With r2SCAN+U, we obtain for Ba2CrO4 (P21/c) a bulk modulus of 66 GPa.
With r2SCAN, we obtain for Sc4RhZn3 (Pmmm) a bulk modulus of 94 GPa.
With r2SCAN, we obtain for Zr5SnP2 (I4/mcm) a bulk modulus of 130 GPa.
With r2SCAN, we obtain for Ti4NbZn3 (Pmmm) a bulk modulus of 120 GPa.
With r2SCAN+rVV10, we obtain for LaY2Sb2 (P4/mbm) a bulk modulus of 63 GPa.
With r2SCAN, we obtain for Rh2PdPt3 (P4/mmm) a bulk modulus of 246 GPa.
Calculations on FeSbTe (P21/c) with r2SCAN yield a bulk modulus of 72 GPa.
With r2SCAN+U, we obtain for Sr8Fe2Ru2O13 (C2/m) a bulk modulus of 106 GPa.
Calculations on Zr4TaC4 (I4/m) with r2SCAN yield a bulk modulus of 203 GPa.
With r2SCAN+U, we obtain for NaBaFe2F9 (P2_1/c) a bulk modulus of 53 GPa.
With r2SCAN+rVV10, we obtain for Sn4Te3S (R-3m) a bulk modulus of 50 GPa.
With r2SCAN+U, we obtain for Ba2MgFeO6 (Fm-3m) a bulk modulus of 126 GPa.